HSE run on palladium selenite in C2/m, Cu in an interstitial position (Cu_i) (remark: further charges may be stable) finished: trap level Et − Ev (0/+) = 1.82 eV, trap depth Ec − Et (0/+) = 0.37 eV
r2SCAN+rVV10 with HSE06 band edges run on Ca5Bi3F (calcium bismuth fluoride) in I4/mcm, H in an interstitial position (H_i) finished: trap level Et − Ev (-/0) = 0.01 eV, trap depth Ec − Et (-/0) = 0.42 eV
HSE run on TeO2 in C2/c, interstitial O (remark: further charges may be stable) finished: trap level Et − Ev (2-/0) = 2.12 eV, trap depth Ec − Et (2-/0) = 1.65 eV
r²SCAN run on MnP-type PdSi in Pnma, dilute Sb solute (remark: it replaces Si; with a chemical potential of 0.0 eV for the replaced atom) finished: solution enthalpy referenced to the pure solute element = 1.06 eV
r²SCAN run on AuAsO4(11-1) slab in C2/c, top layer O (out of AsO2), then AsO (out of AsO2) and O, from the bulk band edges finished: valence band maximum below the vacuum level = 7.99 eV
HSE run on SrGa2Si2O8 in P21/c, O vacancy (VO), 4e Wyckoff site, (x, y, z) = (0.01, 0.07, 0.31) (remark: further charges may be stable) finished: trap level Et − Ev (0/2+) = 2.74 eV, trap depth Ec − Et (0/2+) = 3.23 eV
r²SCAN run on AgMgO2 (silver magnesium oxide) in Cmmm, (110) face, top layer O, then AgMg finished: surface energy γ̄ (mean of top and bottom surfaces) = 1.06 J m-2, average tensile surface stress (τ11 + τ22)/2 = -0.2 N/m
r²SCAN run on Y2Pd2In in P4/mbm, neutral Y vacancy, Y-rich finished: defect formation enthalpy ΔHf = 3.26 eV